Calculated properties

wurtzite-structure GaN, (0001) film, biaxial strain ε = -2%, lowest-lying unconstrained +P to −P path found, 48 f.u. by HSE06 on r2SCAN+rVV10 geometries → computed Eg (at the transition state) 3.35 eV
polar orthorhombic (Pca21) Hf₀.₅Zr₀.₅O₂ with Mg on 3.12% of the cation sites and compensating vacancies on 1.56% of the O sites, (111)-oriented film at -2% biaxial strain, single Zr₁₆Hf₁₅MgO₆₃ special quasirandom structure by DFT (PBEsol) (remark: not checked against measurements) → computed Eg (counting any defect levels) 3.70 eV
HfO₂ in the polar orthorhombic Pca2_1 structure with Zr replacing 50% of the cations, the dopants filling adjacent (001) cation planes of the polar phase in turn, Hf₁₆Zr₁₆O₆₄ cell at its equilibrium lattice parameters by HSE06 on r2SCAN+rVV10 geometries → computed Eg (counting any defect levels) 5.63 eV
polar orthorhombic (Pca21) Hf0.5Zr0.5O2 with Y on 6.25% of the cation sites and compensating vacancies on 1.56% of the O sites, (001) film at -1% biaxial strain, one quasi-random Hf15Zr15Y2O63 cell, uniform polarization reversal through the tetragonal structure by HSE06 on r2SCAN+rVV10 geometries → computed Eg (at the transition state) 5.31 eV
rs-AlN doped with 2.08 cation% Mg and 2.08 anion% O, fully relaxed Al₄₇MgN₄₇O supercell, one special quasi-random structure by r2SCAN meta-GGA (remark: the same calculation in HSE06 missed its lab check) → computed Eg (counting any defect levels) 5.41 eV
aluminum-doped HfO₂, monoclinic P21/c polymorph, 6.25% cation-site substitution, 1.56% of O sites vacant as compensation, polar-phase (001) in-plane lattice, ε∥ = -3%, this phase in its lowest-energy epitaxial orientation, single quasirandom Hf₃₀Al₂O₆₃ supercell by DFT (PBEsol) (remark: not checked against measurements) → computed Eg (counting any defect levels) 3.85 eV
Si-substituted ZrO₂ with the tetragonal P42/nmc structure and an Si cation fraction of 6.25%, polar-phase (111) in-plane lattice, ε∥ = +3%, this phase in its lowest-energy epitaxial orientation, single quasirandom Zr₃₀Si₂O₆₄ supercell by HSE06 on r2SCAN+rVV10 geometries (remark: not checked against measurements; the tetragonal cell is distorted, and is tetragonal only on average) → computed Eg (counting any defect levels) 5.58 eV
polar orthorhombic (Pca21) HfO2 with La on 3.12% of the cation sites and Ta on 3.12% of the cation sites, stress-free, one quasi-random Hf30LaTaO64 cell by HSE06 on r2SCAN+rVV10 geometries (remark: not checked against measurements) → computed Eg (counting any defect levels) 5.31 eV
180° domain wall on the (100) plane of Pca2_1 ZrO₂, tetragonal mode not reversed, polar layers unshifted, strain ⊥ P: +3% along a, 0% along b by HSE06 on r2SCAN+rVV10 geometries (remark: not checked against measurements) → computed Eg (of a single domain, on the supercell's k-mesh) 5.47 eV, computed Eg (with the walls, on the supercell's k-mesh) 5.52 eV, valence band maximum referenced to the monodomain VBM -0.01 eV, conduction band minimum relative to that of a single domain 0.04 eV
polar orthorhombic (Pca21) Hf0.5Zr0.5O2 with Ca on 3.12% of the cation sites and compensating vacancies on 1.56% of the O sites, (001) film at -1% biaxial strain, one quasi-random Zr16Hf15CaO63 cell, uniform polarization reversal with oxygen crossing the cation planes, through Pbcm by HSE06 on r2SCAN+rVV10 geometries → computed Eg (at the transition state) 4.78 eV
wurtzite-structure AlN containing 8.33 at.% zinc and 8.33 at.% titanium relative to total cations, (0001)-oriented film at +3% biaxial strain, single Al₄₀Zn₄Ti₄N₄₈ special quasirandom structure by r2SCAN meta-GGA (remark: the same calculation in HSE06 missed its lab check) → computed Eg (counting any defect levels) 1.91 eV
wurtzite Al0.75Sc0.25N with Ti on 18.8% of the cation sites and compensating vacancies on 6.25% of the cation sites, stress-free, one quasi-random Al24Sc12Ti9N48 cell by HSE06 hybrid DFT (remark: this method missed its lab check) → computed Eg (counting any defect levels) 2.95 eV
perovskite BaTiO3 with 4 Zr for Ti in 8 formula units, one quasi-random cell, stress-free, space group Cc by DD-PBE0 on r2SCAN+rVV10 geometries (remark: not checked against measurements) → computed Eg 4.34 eV
Lu-doped zinc-blende GaN (8.33% of cations replaced), fully relaxed Ga₄₄Lu₄N₄₈ supercell, one special quasi-random structure by r2SCAN meta-GGA (remark: the same calculation in HSE06 missed its lab check) → computed Eg (counting any defect levels) 2.27 eV
rocksalt-structured GaN with 16.7% of its cation sites taken by Mg and 8.33% by Nb, fully relaxed Ga₃₆Mg₈Nb₄N₄₈ supercell, one special quasi-random structure by DFT (PBEsol) (remark: the same calculation in HSE06 missed its lab check) → computed Eg (counting any defect levels) 1.57 eV
perovskite SrTiO₃:Mg,Ta (1 Mg_Ti + 2 Ta_Ti per 8 f.u.), lowest-energy configuration found, zero stress, space group P1 by HSE06 on r2SCAN+rVV10 geometries (remark: not checked against measurements; its symmetry isn't settled) → computed Eg 3.56 eV
a parallel bilayer of HfSe2 on ZrSe2 in AbC AbC stacking, sites lettered from the bottom, anions in capitals, strained to a common lattice by rev-vdW-DF2 with spin-orbit coupling (remark: not checked against measurements) → computed Eg 0.16 eV
180° domain wall on the (010) plane of Pca2_1 HfO₂, -3% biaxial strain across the polar axis, wall with polar layers in register and the tetragonal pattern reversed (locally Pbca) by r2SCAN+rVV10 (remark: not checked against measurements) → computed Eg (of a single domain, on the supercell's k-mesh) 4.90 eV, computed Eg (with the walls, on the supercell's k-mesh) 4.86 eV, valence band maximum referenced to the monodomain VBM -0.02 eV, conduction band minimum relative to that of a single domain -0.06 eV
polar orthorhombic (Pca21) Hf₀.₅Zr₀.₅O₂ with Gd on 12.5% of the cation sites and compensating vacancies on 3.12% of the O sites, fully relaxed, one Hf₁₄Zr₁₄Gd₄O₆₂ SQS, uniform shift-across (SA) switching path through Pbcm, O passing through the cation planes by HSE06 on r2SCAN+rVV10 geometries (remark: 4f levels left out) → computed Eg (at the transition state) 4.79 eV
wurtzite-structure GaN containing 25 at.% calcium and 25 at.% hafnium relative to total cations, unstressed, one Ga₂₄Ca₁₂Hf₁₂N₄₈ SQS, uniform polarity inversion across the flat-layer hexagonal state by HSE06 on r2SCAN+rVV10 geometries → computed Eg (at the transition state) 2.29 eV
aluminum-doped TiO₂ anatase (2 Al in place of titanium and 1 vacant oxygen site in 8 formula units), most stable configuration found, (001)-oriented film, -2% in-plane biaxial strain, P1 symmetry by DD-PBE0 on r2SCAN+rVV10 geometries (remark: not checked against measurements; the anatase cell is partly reconstructed; functionals give different forms of the anatase cell) → computed Eg 4.26 eV
Ga-doped antipolar orthorhombic Pbca Hf₀.₅Zr₀.₅O₂ with 6.25% Ga on the cation sites and 1.56% charge-compensating O vacancies on the O sites, polar-phase (001) in-plane lattice, ε∥ = +2%, this phase in its lowest-energy epitaxial orientation, single quasirandom Hf₁₅Zr₁₅Ga₂O₆₃ supercell by DFT-LDA (remark: not checked against measurements) → computed Eg (counting any defect levels) 3.59 eV
Ti-site-substituted SrTiO₃ in the perovskite structure (1 Zr per 4 f.u.), P1 phase, (001) film, biaxial strain of +2% by DD-PBE0 on r2SCAN+rVV10 geometries (remark: not checked against measurements; for one orientation of the dopants) → computed Eg 4.32 eV
TiO₂:Sc,Mo (rutile, 2 Sc_Ti + 1 Mo_Ti in 8 f.u.), most stable configuration found, fully relaxed cell, orthorhombic Imm2 by DD-PBE0 on r2SCAN+rVV10 geometries (remark: not checked against measurements) → computed Eg 3.36 eV